With ωB97M-V/SMD//B3LYP-D4 with 12 explicit outer waters, we obtain for [In(C2H6O7P2)(H2O)4]⁺ dissolved in water (octahedral, singlet, ligand bound by 2 phosphoryl O, protonated at alcohol O and phosphoryl O ×2; ligand, in any protonation state: 1-hydroxyethane-1,1-diphosphonate) a total IAO charge on the outer water molecules of 0.63 e.